1. O⁺ fragment ion production via e⁻ + ReO2Cl3 → ReOCl3 + O⁺ + 2e⁻ in the gas phase: B2GP-PLYP-D3(BJ)//ωB97X-D3(BJ) (remark: not checked against measurements) Eth (thermochemical, 0 K) 18.56 eV
2. gas-phase dissociative electron attachment e⁻ + Hdmpd → CH3C(CH)CH3⁻ + CH3CCH2, parent molecule: 2,4-dimethyl-1,3-pentadiene: r²SCAN-D4//ωB97X-D3(BJ) (remark: not checked against measurements) Eth (thermochemical, 0 K) 3.81 eV
3. gas-phase dissociative electron attachment e⁻ + MgEt(OH) → Mg(OH) + C2H5⁻: r²SCAN-D4//ωB97X-D3(BJ) (remark: not checked against measurements) Eth (thermochemical, 0 K) 2.53 eV
4. gas-phase ion-pair formation e⁻ + TaMeCl → TaCl⁺ + CH3⁻ + e⁻: CCSD(T)//ωB97X-D3(BJ) (remark: not checked against measurements; a ground state's spin is unsure) Eth (thermochemical, 0 K) 10.37 eV
5. the gas-phase dissociative ionization e⁻ + InMe2(NH2) → InMe(NH2) + CH3⁺ + 2 e⁻: CCSD(T)//ωB97X-D3(BJ) (remark: not checked against measurements) Eth (thermochemical, 0 K) 12.55 eV
6. the gas-phase dissociative ionization e⁻ + GeCl(NH2)3 → GeCl(NH2)2 + NH2⁺ + 2 e⁻: B2GP-PLYP-D3(BJ)//ωB97X-D3(BJ) (remark: not checked against measurements) Eth (thermochemical, 0 K) 14.77 eV
7. e⁻ + N2F2 → [NF]⁻ + NF (DEA, gas phase), parent molecule: difluorodiazene: B2GP-PLYP-D3(BJ)//ωB97X-D3(BJ) (remark: not checked against measurements) Eth (thermochemical, 0 K) 3.57 eV
8. gas-phase dissociative electron attachment e⁻ + HNEt2 → CH3CHNHCH2CH3 + H⁻, parent molecule: diethylamine: CCSD(T)//ωB97X-D3(BJ) (remark: not checked against measurements) Eth (thermochemical, 0 K) 3.17 eV
9. I⁺ fragment ion production via e⁻ + GeHI → GeH + I⁺ + 2e⁻ in the gas phase: PBE0-D3(BJ)//ωB97X-D3(BJ) (remark: not checked against measurements) Eth (thermochemical, 0 K) 13.24 eV
10. gas-phase ion-pair formation e⁻ + PMe → P⁻ + CH3⁺ + e⁻: B2GP-PLYP-D3(BJ)//ωB97X-D3(BJ) (remark: not checked against measurements) Eth (thermochemical, 0 K) 11.77 eV
11. gas-phase ion-pair formation e⁻ + Mo(CO)2(PMe3) → Mo(CO)(PMe3)⁻ + CO⁺ + e⁻: PBE0-D3(BJ)//ωB97X-D3(BJ) (remark: not checked against measurements; a ground state's spin is unsure) Eth (thermochemical, 0 K) 16.14 eV
12. gas-phase ion-pair formation e⁻ + Ir(acac)(cod) → Ir(cod)⁺ + acac⁻ + e⁻, acac: acetylacetonato, cod: 1,5-cyclooctadiene: ωB97M-V//ωB97X-D3(BJ) (remark: not checked against measurements) Eth (thermochemical, 0 K) 8.28 eV
13. gas-phase ion-pair dissociation e⁻ + GeCl3(OH) → GeCl2(OH)⁺ + Cl⁻ + e⁻: ωB97M-V//ωB97X-D3(BJ) (remark: not checked against measurements) Eth (thermochemical, 0 K) 8.52 eV
14. gas-phase ion-pair formation e⁻ + TiCp(NMe2) → Ti(NMe2)⁺ + Cp⁻ + e⁻: r²SCAN-D4//ωB97X-D3(BJ) (remark: not checked against measurements) Eth (thermochemical, 0 K) 8.37 eV
15. gas-phase dissociative electron attachment e⁻ + SH(NEtMe) → SH + NEtMe⁻: B2GP-PLYP-D3(BJ)//ωB97X-D3(BJ) (remark: not checked against measurements) Eth (thermochemical, 0 K) 1.86 eV
16. Br⁺ fragment ion production via e⁻ + SiClBr3 → SiClBr2 + Br⁺ + 2e⁻ in the gas phase: CCSD(T)//ωB97X-D3(BJ) (remark: not checked against measurements) Eth (thermochemical, 0 K) 15.47 eV